Simulation summary

Compound  System  Method  Remark  Migration barrier of the pair of substitutional S and a vacancy on Ir sites (along [-101]) [eV]  Migration barrier of the pair of substitutional S and a vacancy on Ir sites (along [1-21]) [eV]  Migration barrier of the S interstitial or interstitialcy (along [-101]) [eV]  Migration barrier of the S interstitial or interstitialcy (along [1-21]) [eV]
diffusive transport of sulfur along the Ir(111)/TiN(111) coincidence interface (TiN terminated by Ti)  16:13 surface unit cells, twist angle 13.9°, in-plane strain in TiN of 0.8% and 0.8%  r2SCAN  this method missed its lab check; an idealized interface  3.35  3.35  2.39  2.39
S diffusion along the coincidence interface of Ir(111) with N-terminated WC-type TaN(0001)  16:13 surface unit cells, twist angle 13.9°, in-plane strain in TaN of 2.7% and 2.7%  r2SCAN  this method missed its lab check; an idealized interface  2.52  2.52  1.58  1.58